Simulation summary

- Ba3LaScS6 (R-3c), electrons: HSE06 + spin-orbit coupling largest ratio of power factor to scattering time at 300 K 21 ×10¹⁰ W/(m K² s), largest ratio of power factor to scattering time at 600 K 29 ×10¹⁰ W/(m K² s), largest ratio of power factor to scattering time at 900 K 30 ×10¹⁰ W/(m K² s)
- LaCoC2 (Cc), electrons: r2SCAN + spin-orbit coupling (remark: The undoped crystal's own electrons and holes change the coefficient by 10 μV/K or more up to 10²⁰ per cm³ at 300 K, up to 10²¹ at 600 K and up to 10²¹ at 900 K, and the second set's often at heavier doping and lower temperature too. Those values hang on the gap, and on giving electrons and holes the same relaxation time. r2SCAN usually makes a gap too narrow. HSE06 gives these bands a gap of 0.31 eV) maximum S²σ/τ at 300 K for abs(S) ≥ 100 μV/K 17 ×10¹⁰ W/(m K² s)
- Ag<sub>2</sub>CuPSe<sub>4</sub> (I-4), electrons as charge carriers: HSE06 + spin-orbit coupling largest ratio of power factor to scattering time at 300 K 3.7 ×10¹⁰ W/(m K² s), largest ratio of power factor to scattering time at 600 K 12 ×10¹⁰ W/(m K² s), largest ratio of power factor to scattering time at 900 K 24 ×10¹⁰ W/(m K² s)
- inverse perovskite Sc<sub>3</sub>InC, electrons as charge carriers: r2SCAN + spin-orbit coupling (remark: The undoped crystal's own electrons and holes change the coefficient by 10 μV/K or more up to 10²⁰ per cm³ at 300 K, up to 10²⁰ at 600 K and up to 10²¹ at 900 K, and the second set's often at heavier doping and lower temperature too. Those values hang on the overlap, and on giving electrons and holes the same relaxation time. r2SCAN can close a real gap. HSE06 gives these bands no gap) largest ratio of power factor to scattering time at 300 K 5.0 ×10¹⁰ W/(m K² s), largest ratio of power factor to scattering time at 600 K 17 ×10¹⁰ W/(m K² s), largest ratio of power factor to scattering time at 900 K 26 ×10¹⁰ W/(m K² s)
- Bi2TiO5 (Pnma), electrons: r2SCAN + spin-orbit coupling largest ratio of power factor to scattering time at 300 K 9.1 ×10¹⁰ W/(m K² s), largest ratio of power factor to scattering time at 600 K 15 ×10¹⁰ W/(m K² s), largest ratio of power factor to scattering time at 900 K 17 ×10¹⁰ W/(m K² s)
- rock salt CaSe, mobile holes (h⁺): HSE06 + spin-orbit coupling maximum S²σ/τ at 900 K for abs(S) ≥ 100 μV/K 28 ×10¹⁰ W/(m K² s)
- BaCu<sub>2</sub>S<sub>2</sub> (I4/mmm), mobile holes (h⁺): r2SCAN + spin-orbit coupling (remark: The undoped crystal's own electrons and holes change the coefficient by 10 μV/K or more up to 10¹⁸ per cm³ at 600 K and up to 10¹⁹ at 900 K, and the second set's often at heavier doping and lower temperature too. Those values, of which some even have their sign reversed, hang on the gap, and on giving electrons and holes the same relaxation time. r2SCAN usually makes a gap too narrow. HSE06 gives these bands a gap of 1.45 eV) largest ratio of power factor to scattering time at 300 K 22 ×10¹⁰ W/(m K² s), largest ratio of power factor to scattering time at 600 K 49 ×10¹⁰ W/(m K² s), largest ratio of power factor to scattering time at 900 K 65 ×10¹⁰ W/(m K² s)
- SrZn<sub>2</sub>P<sub>2</sub> (P-3m1), electrons as charge carriers: r2SCAN + spin-orbit coupling (remark: The undoped crystal's own electrons and holes change the coefficient by 10 μV/K or more up to 10¹⁸ per cm³ at 900 K, and the second set's often at heavier doping and lower temperature too. Those values hang on the gap, and on giving electrons and holes the same relaxation time. r2SCAN usually makes a gap too narrow. HSE06 gives these bands a gap of 1.45 eV) largest ratio of power factor to scattering time at 300 K 20 ×10¹⁰ W/(m K² s), largest ratio of power factor to scattering time at 600 K 60 ×10¹⁰ W/(m K² s), largest ratio of power factor to scattering time at 900 K 100 ×10¹⁰ W/(m K² s)